Calculated properties

1. amorphous In-Ga-Zn oxide (In:Ga:Zn = 10:1:1), In atom (bonded to 5 O; 2.92 Å from the defect) at an O vacancy holding one H (charge +1; as H on metal; the missing O was bonded to 3 In; nearest metals In at 2.1 Å, In at 2.3 Å, In at 2.4 Å, In at 2.9 Å and Zn at 3.2 Å): HSE06 on r²SCAN geometries (remark: such values missed their lab check, which had only other elements; a learned potential made the glass) ¹¹⁵In quadrupolar coupling constant C_Q -205 MHz
2. amorphous InGaZnO4 (a-InGaZnO4), In atom (bonded to 6 O; 2.48 Å from the defect) at interstitial H (charge +1; as a hydroxyl; nearest metals Ga at 2.4 Å, In at 2.5 Å, In at 2.7 Å, In at 2.9 Å and In at 3.0 Å): r2SCAN (remark: such values missed their lab check, which had only other elements; a learned potential made the glass) ¹¹⁵In quadrupolar coupling constant C_Q 176 MHz, asymmetry parameter η of the electric field gradient tensor 0.54
3. In-Ga-Zn oxide (amorphous, 2:1:1 metal atomic ratio), In atom (neighbours O at 2.10, 2.15, 2.19, 2.38 and 2.56 Å; H at 1.90 Å; nearest metal In at 3.02 Å; 1.9 Å from the defect) at interstitial H (charge -1; as H on metal; nearest metals In at 1.9 Å, In at 2.0 Å, Ga at 3.2 Å, Ga at 3.3 Å and In at 3.3 Å): r2SCAN (remark: such values missed their lab check, which had only other elements; a learned potential made the glass; usually not the lowest form at this charge) ¹¹⁵In quadrupolar coupling constant C_Q -245 MHz, asymmetry parameter η of the electric field gradient tensor 0.50